Formula, Symmetry, System, Method, Result
PrNi4Ge2, P42/mnm, -, PBE, ΔHf -0.5 eV/atom
MoN, P63/mmc, applied [1-100]–[0001] shear of +1.8%, PBE, density of electronic states g(E) within roughly 0.2 eV on either side of the Fermi level 0.396 states/eV per atom; elastic strain energy 2.215 meV per atom; shearing stress 3.881 GPa
SrPbZrTiO6, F-43m, -, PBE, "D_calc 6.550 g/cm^3; ⟨dNN⟩ 2.166 Å; length of lattice vector a 8.130 Å; ⟨dNN⟩ (Pb site, 12-fold coordination) 2.875 Å"
Cs2NaAlCl6, Fm-3m, "(001) biaxial strain, ε = -3%", SevenNet-l3i5 (machine-learned potential), mean atomic volume 28 Å3/atom